| compound | space group | system | theory | result |
|---|---|---|---|---|
| CuNi3Y2 | No. 194 | - | r2SCAN+rVV10 | volume 15.3 Å³ per atom |
| MoN6Nb2Zr3 | No. 187 | O(N) defect (site 2 of 3), dopant: O, 16.7% | SOGGA | density of states within about 0.4 eV of the Fermi level 0.397 states/eV per atom |
| FeCoB2 | Amm2 | Cr substituting for Fe, 1 in 6 | DFT (PBEsol) | lattice constant a 2.987 Å; lattice constant b 2.827 Å; lattice constant c 7.290 Å; mean distance from the doped site to its 7 nearest neighbours 2.140 Å; change in volume per atom 0.713 % |
| Ca3MgO4 | No. 47 | Au(Mg) defect, 1/4 substitution | HISS | theoretical gap between filled and empty levels 2.677 eV; net spin moment of the cell 1 μB; largest spin moment on one atom 0.548 μB |
| AsCoV | No. 62 | - | HISS | theoretical band gap 0.00 eV |
| FeB-type titanium monosilicide | No. 62 | - | PBEsol+DMFT | largest lasting moment of a d shell in the paramagnet 0.089 μB; largest instantaneous moment of a d shell 1.638 μB; mass enhancement of the quasiparticles 1.138 |
| OSiTi3 | No. 63 | As(Si) defect, 1/6 substitution | DFT (PBEsol) | density of states within about 0.4 eV of the Fermi level 0.548 states/eV per atom |
| O4TiV | No. 51 | (110) facet, 7.9 Å thick | DFT (PBEsol) | density of states within about 0.2 eV of the Fermi level 0.301 states/eV per atom; spin polarisation near the Fermi level 76.92 %; largest spin moment on one atom 1.092 μB |
| CdI2-type vanadium ditelluride | - | - | BEEF-vdW | density of states within about 0.4 eV of the Fermi level 0.845 states/eV per atom; spin polarisation near the Fermi level 62.74 %; largest spin moment on one atom 1.353 μB |
| AlIr4La2Sn3 | No. 115 | - | r2SCAN+SOC | density of states within about 0.4 eV of the Fermi level 0.571 states/eV per atom |
| LaNiO4Sr | No. 107 | (100) facet, 9.5 Å thick | HSE06 hybrid DFT | magnetic moment 0.14 μB per atom |
| SrAs | P-6m2 | (11-20) surface, 12.0 Å film | optB88-vdW | work function 2.99 eV |
| F6RhSr | No. 166 | (11-20) facet, 3.6 Å thick | r2SCAN meta-GGA | ionization energy 7.50 eV |
| AlGaTi10Zn8 | No. 139 | - | DFT (PBEsol) | volume 14.9 Å³ per atom |
| S3SeTaW | No. 8 | freestanding sheet, thickness of 3 layers | rVV10 | cleavage energy 0.50 J/m² |
| Ge2HfRh3 | No. 194 | (10-10) facet, 3.7 Å thick | mTASK | work function 4.13 eV |
| CSbTi2 | No. 166 | - | HSEsol | density of states within about 0.4 eV of the Fermi level 0.622 states/eV per atom |
| Ti3Pt | Pm-3n | - | SCAN | density of states within about 0.4 eV of the Fermi level 1.141 states/eV per atom |
| Ga2Al2NP3 | Cm | (010) surface, 7.3 Å film | r2SCAN meta-GGA | surface energy 0.80 J/m² |
| C3Cr2Ta4 | No. 156 | W(Ta) defect (site 4 of 4), 1/16 substitution | WC | density of states within about 0.4 eV of the Fermi level 0.448 states/eV per atom |
| BiTeU | No. 129 | (100) facet, 10.9 Å thick | DFT (PBEsol) | magnetic moment 0.87 μB per atom |
| GeHf8Ni3 | No. 89 | - | r2SCAN meta-GGA | energy of mixing from Hf2Ge and Hf2Ni in the I4/mcm structure 35.58 meV/atom |
| τ-boride Al3B6Co20 | - | S(B) defect, 1/6 substitution | PBEsol+DMFT | largest lasting moment of a d shell in the paramagnet 0.629 μB; largest instantaneous moment of a d shell 1.533 μB |
| La4IrRh3Au2 | Cm | - | DFT (PBEsol) | theoretical band gap 0.00 eV |